We ran PBEsol on HSE06 geometries on interstitial N in wurtzite GaN in P63mc (charge +2, spin 1/2, about C1 symmetry, nucleus: Ga with 4 N at 1.87 to 2.12 Å, 2.12 Å from the atom with the most spin) (remark: the isotropic part lacks core polarization) and found that its Fermi contact term for ⁶⁹Ga is 2.75 MHz and its anisotropic part (A∥ − a_iso)/2 of the ⁶⁹Ga hyperfine interaction is 2.98 MHz.

We ran DFT-HSE06 on Zn_Ga in β-Ga₂O₃ in C2/m (charge +1, spin 1, on the Ga site with 4 O at a mean 1.84 Å, about Cs symmetry, nucleus: Ga with 4 O at 1.82 to 1.87 Å, 3.23 Å from the atom with the most spin) (remark: the isotropic part lacks core polarization) and found that its Fermi contact term for ⁶⁹Ga is -29.8 MHz and its anisotropic part (A∥ − a_iso)/2 of the ⁶⁹Ga hyperfine interaction is 0.46 MHz.

We ran PBEsol on HSE06 geometries on the Fᵢ–Hᵢ center in InGaZnO₄ (indium gallium zinc oxide) in P2/m (Ga and Zn ordered in rows, charge +1, spin 1/2, about C1 symmetry, nucleus: Ga with 5 O at 1.88 to 2.07 Å, 1.91 Å from the atom with the most spin) (remark: a lower, rearranged state exists; the isotropic part lacks core polarization) and found that its Fermi contact term for ⁶⁹Ga is -67.7 MHz and its anisotropic part (A∥ − a_iso)/2 of the ⁶⁹Ga hyperfine interaction is -1.05 MHz.

We ran r2SCAN on HSE06 geometries on the Ga_Si–Zn_Si center in Si (charge 0, spin 1/2, about Cs symmetry, nucleus: Ga with 3 Si at 2.36 to 2.38 Å, part of the defect, 4.12 Å from the atom with the most spin) (remark: probably depends on the cell's size; the isotropic part lacks core polarization; in a test radical the isotropic part was over 25% off the all-electron value) and found that its Fermi contact term for ⁶⁹Ga is -11.0 MHz and its anisotropic part (A∥ − a_iso)/2 of the ⁶⁹Ga hyperfine interaction is 6.61 MHz.